First-principles data

With a collision-limit estimate on ωB97M(2)//PBE0-D3(BJ), we obtain for the gas-phase reaction ZnCl(NEtMe) → Zn(NEtMe) + Cl (remark: not checked against measurements) a maximum possible log10 k∞ at 200 °C, k∞ in s⁻¹ of -32.7, a maximum possible log10 k∞ at 300 °C, k∞ in s⁻¹ of -24.0 and a maximum possible log10 k∞ at 400 °C, k∞ in s⁻¹ of -17.8.

Calculations on the gas-phase reaction Sb(iPr)3 → Sb(iPr)2 + iPr with a collision-limit estimate on r2SCAN-D4//PBE0-D3(BJ) (remark: not checked against measurements) yield a maximum possible log10 k∞ at 200 °C, k∞ in s⁻¹ of -0.6, a maximum possible log10 k∞ at 300 °C, k∞ in s⁻¹ of 3.0 and a maximum possible log10 k∞ at 400 °C, k∞ in s⁻¹ of 5.5.

Calculations on the gas-phase reaction NiCl2(PMe3)2 → NiCl(PMe3)2 + Cl with a collision-limit estimate on ωB97M-V//PBE0-D3(BJ) (remark: not checked against measurements; a ground state's spin is unsure) yield a maximum possible log10 k∞ at 200 °C, k∞ in s⁻¹ of -18.0, a maximum possible log10 k∞ at 300 °C, k∞ in s⁻¹ of -11.7 and a maximum possible log10 k∞ at 400 °C, k∞ in s⁻¹ of -7.3.

With a collision-limit estimate on ωB97M-V//PBE0-D3(BJ), we obtain for the gas-phase reaction PMe2(iPr) → PMe2 + iPr (remark: not checked against measurements) a maximum possible log10 k∞ at 200 °C, k∞ in s⁻¹ of -11.8, a maximum possible log10 k∞ at 300 °C, k∞ in s⁻¹ of -6.2 and a maximum possible log10 k∞ at 400 °C, k∞ in s⁻¹ of -2.3.

With a collision-limit estimate on ωB97M-V//PBE0-D3(BJ), we obtain for the gas-phase reaction [Hf(SiH3)4]2 → 2 Hf(SiH3)4 (remark: not checked against measurements) a maximum possible log10 k∞ at 200 °C, k∞ in s⁻¹ of -22.8, a maximum possible log10 k∞ at 300 °C, k∞ in s⁻¹ of -14.4 and a maximum possible log10 k∞ at 400 °C, k∞ in s⁻¹ of -8.6.

With a collision-limit estimate on ωB97M(2)//PBE0-D3(BJ), we obtain for the gas-phase reaction SiCl2(NMe2)2 → SiCl(NMe2)2 + Cl (remark: not checked against measurements) a maximum possible log10 k∞ at 200 °C, k∞ in s⁻¹ of -35.6, a maximum possible log10 k∞ at 300 °C, k∞ in s⁻¹ of -26.3 and a maximum possible log10 k∞ at 400 °C, k∞ in s⁻¹ of -19.8.

Calculations on the gas-phase reaction Sc(OEt)3 → Sc(OEt)2 + OEt with a collision-limit estimate on CCSD(T)//PBE0-D3(BJ) (remark: not checked against measurements) yield a maximum possible log10 k∞ at 200 °C, k∞ in s⁻¹ of -35.3, a maximum possible log10 k∞ at 300 °C, k∞ in s⁻¹ of -25.9 and a maximum possible log10 k∞ at 400 °C, k∞ in s⁻¹ of -19.2.

Calculations on the gas-phase reaction [GaCl2(SH)]2 → 2 GaCl2(SH) with a collision-limit estimate on CCSD(T)//PBE0-D3(BJ) (remark: not checked against measurements) yield a maximum possible log10 k∞ at 200 °C, k∞ in s⁻¹ of 6.7, a maximum possible log10 k∞ at 300 °C, k∞ in s⁻¹ of 9.1 and a maximum possible log10 k∞ at 400 °C, k∞ in s⁻¹ of 10.7.

With a collision-limit estimate on PBE0-D3(BJ), we obtain for the gas-phase reaction [AlMe2(OEt)]2 → 2 AlMe2(OEt) (remark: not checked against measurements) a maximum possible log10 k∞ at 200 °C, k∞ in s⁻¹ of -5.9, a maximum possible log10 k∞ at 300 °C, k∞ in s⁻¹ of -1.2 and a maximum possible log10 k∞ at 400 °C, k∞ in s⁻¹ of 2.0.

With a collision-limit estimate on ωB97M-V//PBE0-D3(BJ), we obtain for the gas-phase reaction Nb(NtBu)Cl3 → Nb(NtBu)Cl2 + Cl (remark: not checked against measurements) a maximum possible log10 k∞ at 200 °C, k∞ in s⁻¹ of -30.1, a maximum possible log10 k∞ at 300 °C, k∞ in s⁻¹ of -21.6 and a maximum possible log10 k∞ at 400 °C, k∞ in s⁻¹ of -15.7.

With a collision-limit estimate on r2SCAN-D4//PBE0-D3(BJ), we obtain for the gas-phase reaction Si(NMe2)3(OSiH3) → Si(NMe2)2(OSiH3) + NMe2 (remark: not checked against measurements) a maximum possible log10 k∞ at 200 °C, k∞ in s⁻¹ of -21.6, a maximum possible log10 k∞ at 300 °C, k∞ in s⁻¹ of -14.3 and a maximum possible log10 k∞ at 400 °C, k∞ in s⁻¹ of -9.2.

Calculations on the gas-phase reaction Y(SH)3 → Y(SH)2 + SH with a collision-limit estimate on r2SCAN-D4//PBE0-D3(BJ) (remark: not checked against measurements) yield a maximum possible log10 k∞ at 200 °C, k∞ in s⁻¹ of -26.1, a maximum possible log10 k∞ at 300 °C, k∞ in s⁻¹ of -18.5 and a maximum possible log10 k∞ at 400 °C, k∞ in s⁻¹ of -13.1.

With a collision-limit estimate on CCSD(T)//PBE0-D3(BJ), we obtain for the gas-phase reaction Ti(GeH3)(NMe2)3 → Ti(NMe2)3 + GeH3 (remark: not checked against measurements) a maximum possible log10 k∞ at 200 °C, k∞ in s⁻¹ of -10.4, a maximum possible log10 k∞ at 300 °C, k∞ in s⁻¹ of -5.4 and a maximum possible log10 k∞ at 400 °C, k∞ in s⁻¹ of -1.9.

Calculations on the gas-phase reaction Sn(NEt2)4 → Sn(NEt2)3 + NEt2 with a collision-limit estimate on ωB97M(2)//PBE0-D3(BJ) (remark: not checked against measurements) yield a maximum possible log10 k∞ at 200 °C, k∞ in s⁻¹ of -5.7, a maximum possible log10 k∞ at 300 °C, k∞ in s⁻¹ of -1.0 and a maximum possible log10 k∞ at 400 °C, k∞ in s⁻¹ of 2.3.

With a collision-limit estimate on PBE0-D3(BJ), we obtain for the gas-phase reaction Zr(MeCp)F3 → Zr(MeCp)F2 + F (remark: not checked against measurements) a maximum possible log10 k∞ at 200 °C, k∞ in s⁻¹ of -50.0, a maximum possible log10 k∞ at 300 °C, k∞ in s⁻¹ of -38.3 and a maximum possible log10 k∞ at 400 °C, k∞ in s⁻¹ of -30.1.

With a collision-limit estimate on r2SCAN-D4//PBE0-D3(BJ), we obtain for the gas-phase reaction SnMe3(SMe) → SnMe3 + SMe (remark: not checked against measurements) a maximum possible log10 k∞ at 200 °C, k∞ in s⁻¹ of -13.2, a maximum possible log10 k∞ at 300 °C, k∞ in s⁻¹ of -7.7 and a maximum possible log10 k∞ at 400 °C, k∞ in s⁻¹ of -3.8.

Calculations on the gas-phase reaction ZnMe(CH2tBu) → ZnMe + CH2tBu with a collision-limit estimate on ωB97M-V//PBE0-D3(BJ) (remark: not checked against measurements) yield a maximum possible log10 k∞ at 200 °C, k∞ in s⁻¹ of -13.7, a maximum possible log10 k∞ at 300 °C, k∞ in s⁻¹ of -8.0 and a maximum possible log10 k∞ at 400 °C, k∞ in s⁻¹ of -3.9.

Calculations on the gas-phase reaction [Li(NMe2)]2 → 2 Li(NMe2) with a collision-limit estimate on r2SCAN-D4//PBE0-D3(BJ) (remark: not checked against measurements) yield a maximum possible log10 k∞ at 200 °C, k∞ in s⁻¹ of -6.1, a maximum possible log10 k∞ at 300 °C, k∞ in s⁻¹ of -1.8 and a maximum possible log10 k∞ at 400 °C, k∞ in s⁻¹ of 1.2.

Calculations on the gas-phase reaction Ir(MeCp)(CO)2 → Ir(CO)2 + MeCp with a collision-limit estimate on PBE0-D3(BJ) (remark: not checked against measurements; spin-orbit coupling is treated only roughly) yield a maximum possible log10 k∞ at 200 °C, k∞ in s⁻¹ of -23.3, a maximum possible log10 k∞ at 300 °C, k∞ in s⁻¹ of -15.8 and a maximum possible log10 k∞ at 400 °C, k∞ in s⁻¹ of -10.6.

With a collision-limit estimate on ωB97M-V//PBE0-D3(BJ), we obtain for the gas-phase reaction SiF3(NHEt) → SiF3 + NHEt (remark: not checked against measurements) a maximum possible log10 k∞ at 200 °C, k∞ in s⁻¹ of -33.3, a maximum possible log10 k∞ at 300 °C, k∞ in s⁻¹ of -24.2 and a maximum possible log10 k∞ at 400 °C, k∞ in s⁻¹ of -17.7.

With a collision-limit estimate on ωB97M(2)//PBE0-D3(BJ), we obtain for the gas-phase reaction SiCl → Si + Cl (remark: not checked against measurements) a maximum possible log10 k∞ at 200 °C, k∞ in s⁻¹ of -31.5, a maximum possible log10 k∞ at 300 °C, k∞ in s⁻¹ of -23.4 and a maximum possible log10 k∞ at 400 °C, k∞ in s⁻¹ of -17.7.

With a collision-limit estimate on PBE0-D3(BJ), we obtain for the gas-phase reaction TaFCl4 → TaCl4 + F (remark: not checked against measurements) a maximum possible log10 k∞ at 200 °C, k∞ in s⁻¹ of -38.1, a maximum possible log10 k∞ at 300 °C, k∞ in s⁻¹ of -28.5 and a maximum possible log10 k∞ at 400 °C, k∞ in s⁻¹ of -21.7.

With a collision-limit estimate on PBE0-D3(BJ), we obtain for the gas-phase reaction InMe2(NEtMe) → InMe2 + NEtMe (remark: not checked against measurements) a maximum possible log10 k∞ at 200 °C, k∞ in s⁻¹ of -7.5, a maximum possible log10 k∞ at 300 °C, k∞ in s⁻¹ of -2.8 and a maximum possible log10 k∞ at 400 °C, k∞ in s⁻¹ of 0.6.

Calculations on the gas-phase reaction TaCl4(NHtBu) → TaCl4 + NHtBu with a collision-limit estimate on ωB97M-V//PBE0-D3(BJ) (remark: not checked against measurements) yield a maximum possible log10 k∞ at 200 °C, k∞ in s⁻¹ of -15.4, a maximum possible log10 k∞ at 300 °C, k∞ in s⁻¹ of -9.3 and a maximum possible log10 k∞ at 400 °C, k∞ in s⁻¹ of -5.0.

Calculations on the gas-phase reaction SnF4(PMe3) → SnF4 + PMe3 with a collision-limit estimate on ωB97M-V//PBE0-D3(BJ) (remark: not checked against measurements) yield a maximum possible log10 k∞ at 200 °C, k∞ in s⁻¹ of 3.5, a maximum possible log10 k∞ at 300 °C, k∞ in s⁻¹ of 6.1 and a maximum possible log10 k∞ at 400 °C, k∞ in s⁻¹ of 7.9.

With a collision-limit estimate on r2SCAN-D4//PBE0-D3(BJ), we obtain for the gas-phase reaction CoCl2(NH2Me) → CoCl2 + MeNH2 (remark: not checked against measurements) a maximum possible log10 k∞ at 200 °C, k∞ in s⁻¹ of 3.6, a maximum possible log10 k∞ at 300 °C, k∞ in s⁻¹ of 5.9 and a maximum possible log10 k∞ at 400 °C, k∞ in s⁻¹ of 7.5.

Calculations on the gas-phase reaction Ti(NHtBu)(NMe2)3 → Ti(NMe2)3 + NHtBu with a collision-limit estimate on ωB97M-V//PBE0-D3(BJ) (remark: not checked against measurements; unsure, as CCSD(T) disagrees) yield a maximum possible log10 k∞ at 200 °C, k∞ in s⁻¹ of -18.0, a maximum possible log10 k∞ at 300 °C, k∞ in s⁻¹ of -11.4 and a maximum possible log10 k∞ at 400 °C, k∞ in s⁻¹ of -6.7.

With a collision-limit estimate on ωB97M-V//PBE0-D3(BJ), we obtain for the gas-phase reaction Cu(hfac)2(NH2Me) → Cu(hfac)2 + MeNH2 (hfac: hexafluoroacetylacetonato) (remark: not checked against measurements) a maximum possible log10 k∞ at 200 °C, k∞ in s⁻¹ of 9.1, a maximum possible log10 k∞ at 300 °C, k∞ in s⁻¹ of 10.6 and a maximum possible log10 k∞ at 400 °C, k∞ in s⁻¹ of 11.7.

With a collision-limit estimate on r2SCAN-D4//PBE0-D3(BJ), we obtain for the gas-phase reaction [Zn(NH2)2]2 → 2 Zn(NH2)2 (remark: not checked against measurements) a maximum possible log10 k∞ at 200 °C, k∞ in s⁻¹ of 3.8, a maximum possible log10 k∞ at 300 °C, k∞ in s⁻¹ of 6.5 and a maximum possible log10 k∞ at 400 °C, k∞ in s⁻¹ of 8.3.

Calculations on the gas-phase reaction [Ga(NHMe)3]2 → 2 Ga(NHMe)3 with a collision-limit estimate on r2SCAN-D4//PBE0-D3(BJ) (remark: not checked against measurements) yield a maximum possible log10 k∞ at 200 °C, k∞ in s⁻¹ of 2.5, a maximum possible log10 k∞ at 300 °C, k∞ in s⁻¹ of 5.5 and a maximum possible log10 k∞ at 400 °C, k∞ in s⁻¹ of 7.7.

Calculations on the gas-phase reaction WF5(OtBu) → WF5 + OtBu with a collision-limit estimate on r2SCAN-D4//PBE0-D3(BJ) (remark: not checked against measurements) yield a maximum possible log10 k∞ at 200 °C, k∞ in s⁻¹ of -25.3, a maximum possible log10 k∞ at 300 °C, k∞ in s⁻¹ of -17.4 and a maximum possible log10 k∞ at 400 °C, k∞ in s⁻¹ of -11.8.

With a collision-limit estimate on PBE0-D3(BJ), we obtain for the gas-phase reaction Si(CF3)(NMe2)3 → Si(NMe2)3 + CF3 (remark: not checked against measurements) a maximum possible log10 k∞ at 200 °C, k∞ in s⁻¹ of -20.3, a maximum possible log10 k∞ at 300 °C, k∞ in s⁻¹ of -13.3 and a maximum possible log10 k∞ at 400 °C, k∞ in s⁻¹ of -8.4.